First-principles data

Crystal & Symmetry & System & Theory & Remark & Highest-frequency Γ mode without LO–TO splitting [1/cm] \\
\hline
CaS2O5 & C2/c & - & MACE-MPA-0+D3(BJ) (machine-learned potential) & without LO-TO splitting & 1037 \\
C$_{4}$H$_{7}$I$_{2}$NS$_{2}$ & Cc, no. 9 & - & r2SCAN & without LO-TO splitting & 3154 \\
C$_{7}$H$_{10}$N$_{2}$O$_{2}$ & P$\bar{1}$, no. 2 & at 4 GPa & rVV10 & doubtful: the cell isn't fully relaxed; without LO-TO splitting & 3165 \\
SrCuSeF & P4/nmm & - & PBEsol & without LO-TO splitting & 302 \\